Simulation summary

OH-terminated α-cristobalite SiO2(101) bearing 4.9 single Si–OH groups per square nanometer, surface O atom (bonded to Si, and to Hf of the adsorbate; 0.4 Å below the adsorbate-free surface's top heavy atom) beside the adsorbed product of the step O-HfCl3* + iPrOH → O-HfCl2(OiPr)* + HCl (earlier: HfCl4 binds at O-H and loses Cl as HCl), adsorption density 0.61 nm⁻² / r2SCAN ΔSCF on r2SCAN+rVV10 geometries (remark: its lab check passed, but had no case like this; the product may have lower forms) / O 1s BE (vs. E_vac of the adsorbate-free surface, one-point calibration to experiment) 537.04 eV / O 1s core-level shift with respect to the substrate line -0.93 eV / initial-state component of the O 1s binding energy shift with respect to the substrate line -0.30 eV / final-state term of ΔE_B(O 1s) relative to the substrate peak -0.63 eV